DFT results

W₃Ta₃B₄ (C2, #5); r2SCAN+rVV10; density of states within about 0.4 eV of the Fermi level: 0.302 states/eV per atom
In₃Al₂GaP₃Sb₃ (Pmm2, #25); DFT (r2SCAN); volume: 27.1 Å³ per atom
Ni₃Pt₃Mo (P6₃/m, #176), (0001) facet, 6.4 Å thick; hybrid DFT (HSE06); density of states within about 0.2 eV of the Fermi level: 0.565 states/eV per atom
HgCd₄S₄Se (Imm2, #44), (010) facet, 8.3 Å thick; TASK; electron affinity: 3.66 eV
Sr₂RaF₆ (I4/mmm, #139), neutral radium vacancy defect, 36 atoms per supercell; DFT (r2SCAN); theoretical widest gap near the Fermi level: 6.812 eV; theoretical gap between filled and empty levels: 0.000 eV
CdNi₄Lu (F4̄3m, #216), neutral helium in an interstitial position, 24-atom supercell, elemental reference states; DFT (PBEsol); defect formation energy: 3.67 eV
Sc₈Se₃S₄ (C2/m, #12), neutral selenium self-interstitial, 30-atom supercell, elemental reference states; r2SCAN+SOC (remark: doubtful: it includes the strain energy of another functional's geometry); defect formation energy: -3.80 eV
InGa3Se2S2 (P-3m1), neutral Ga vacancy (next to 1 In and 3 S), 48-atom cell; r2SCAN+rVV10; theoretical gap between filled and empty levels: 0.000 eV